Formula & Symmetry & System & Functional & Remark & Result \\
\hline
Zn(C₂H₅)(acac) adsorbed on the Mo(110) surface & - & acac: acetylacetonate & RPBE//rev-vdW-DF2 & the same calculation in rev-vdW-DF2 missed its lab check on binding energies; some starts fell apart, so it may be short-lived & adsorption free energy in the harmonic approximation at 200 °C and 10 Pa 0.30 eV; adsorption free energy in the harmonic approximation at 300 °C and 10 Pa 0.62 eV; adsorption free energy in the harmonic approximation at 400 °C and 10 Pa 0.94 eV \\
an isolated pair of neutral Br and Os atoms & - & lowest electronic state found, head-on collision, by centre-of-mass energy & scalar-relativistic CCSD(T) & not checked against measurements; lacks spin-orbit coupling, which matters here & distance of closest approach r0 at E = 1 eV 1.843 Å; distance of closest approach r0 at E = 3 eV 1.770 Å; distance of closest approach r0 at E = 10 eV 1.621 Å; distance of closest approach r0 at E = 30 eV 1.419 Å; distance of closest approach r0 at E = 100 eV 1.165 Å \\
O-deficient site (V_O) with added N close to the a-Al₂O₃/a-InGaZn₄O₇ interface & - & 0.1 Å into the amorphous Al2O3 from interface 1 & HSE06 hybrid DFT & one site in one model & net spin magnetic moment in charge state +1 0.00 μB; shortest bond length of the N atom, to O, charge state +1 1.537 Å; net atomic charge on the N atom from IAO population analysis, charge state +1 -0.82 e \\
aqueous cleavage of the Si-O bond of Si(OH)3-OAs(OH)2 (a cluster model of arsenic-doped oxide) by water (helped by H3PO4) & - & 3 further explicit waters, etchant at 1 mol/L, an alternative to the lowest path found, associative path & ωB97M-V/C-PCM//B3LYP-D4 & this method missed its lab check & Gibbs free energy barrier at 25 °C (largest rise from the reactants or any preceding minimum) 85.4 kJ mol⁻¹ \\
amorphous Al2O3 between W(110) electrodes & - & Al atom (bonded to 3 O at 1.81 to 2.02 Å and 1 W at 2.69 Å; 2.6 Å into the amorphous Al2O3 from the electrode's outer plane) in a stack & r2SCAN ΔSCF & atoms' shifts narrowly missed their lab check; one small model of the interface; the stack has a lower, rebuilt form; the shift's zero is unsure by a few tenths of an eV; the frozen core made Al's shifts 12% off in test molecules & EB − ⟨EB⟩ for Al 2p (average taken in amorphous Al₂O₃, 3–5.5 Å from the metal) -1.62 eV \\
breaking of the Si-O bond in a cluster model of SiO₂, Si(OH)F₂-OSiH₃, on reaction with HCl in the aqueous phase & - & 3 further explicit waters, etchant at 1 mol/L, its parts already together, an alternative to the lowest path found, associative path & r2SCAN-D4/SMD//B3LYP-D4 & this method missed its lab check & Gibbs free energy barrier at 25 °C (largest rise from the reactants or any preceding minimum) 90.9 kJ mol⁻¹ \\
Li/Ti co-doped rocksalt AlN with 4.17% Li and 8.33% Ti on the cation sites & - & stress-free, one quasi-random Al42Ti4Li2N48 cell & r2SCAN+rVV10 & this method missed its lab check & relative energy (wurtzite phase = 0) 209.7 meV per formula unit \\
Ti5Si3 & P63/mcm & Pt migration by the vacancy mechanism, on Ti's site, paired with a vacancy of Ti & RPBE on r2SCAN geometries & the same calculation in r2SCAN missed its lab check; a lower electronic state may exist & activation energy of diffusion at a fixed vacancy concentration 2.18 eV \\